Computed values

compound & case & method & remark & electron collisional ionisation rate coefficient in a Maxwellian plasma with kT_e = 2 eV [m³/s] & electron collisional ionisation rate coefficient in a Maxwellian plasma with kT_e = 3 eV [m³/s] & electron collisional ionisation rate coefficient in a Maxwellian plasma with kT_e = 5 eV [m³/s] & electron collisional ionisation rate coefficient in a Maxwellian plasma with kT_e = 10 eV [m³/s] \\
\hline
gaseous Rh(Me-amd)(cod) & name: (1,5-cyclooctadiene)(N,N'-dimethylacetamidinato)rhodium & binary-encounter-Bethe (BEB) theory on Hartree-Fock orbitals with an ωB97M-V threshold & not checked against measurements; Hartree-Fock's electronic state may differ from DFT's & 1.6e-15 & 9.8e-15 & 5.5e-14 & 2.7e-13 \\
gaseous IrCp(CO)(PF3) & name: carbonyl(cyclopentadienyl)(trifluorophosphine)iridium & binary-encounter-Bethe (BEB) theory on Hartree-Fock orbitals with an ωB97M-V threshold & not checked against measurements; Hartree-Fock's electronic state may differ from DFT's & 7.5e-16 & 4.8e-15 & 2.8e-14 & 1.4e-13 \\
gaseous ZnHPh & name: hydrido(phenyl)zinc & binary-encounter-Bethe (BEB) theory on Hartree-Fock orbitals with an ωB97M-V threshold & not checked against measurements & 6.3e-16 & 4.3e-15 & 2.4e-14 & 1.1e-13 \\
gaseous CuHF & name: fluorohydridocopper & binary-encounter-Bethe (BEB) theory on Hartree-Fock orbitals with an ωB97M-V threshold & not checked against measurements; Hartree-Fock's electronic state may differ from DFT's & 3.3e-17 & 3.9e-16 & 3.4e-15 & 2.2e-14 \\